At the DD-PBE0 on HSE06 geometries level, the (Si_{Hf} + V_{O}) complex in polar orthorhombic hafnium dioxide (space group Pca21, #29) (charge -1, spin 1/2, on the O site with 3 Hf at a mean 2.10 Å, about C1 symmetry, nucleus: O with 3 Hf at 2.02 to 2.09 Å, 3.05 Å from the atom with the most spin) (remark: the electron may be partly the host's own; the sign means little, as η is near 1) shows a quadrupole coupling eQVzz/h of ¹⁷O of -0.90 MHz.